Computed values

compound & case & method & remark & Bader charge on the reacting Ti atom in the transition state [e] & Bader charge on the reacting Hf atom in the transition state [e] \\
\hline
bare C54-TiSi2(001) & reaction HfCp2Cl2 → Hf(C5H5)Cl2* + C5H5* (with further changes of bonds; HfCp2Cl2 = dichlorobis(cyclopentadienyl)hafnium), 1.57 nm² cell & r2SCAN+rVV10 & other bonds change too; the saddle may be that of another motion; the slab has a lower form & 1.37 & 1.87 \\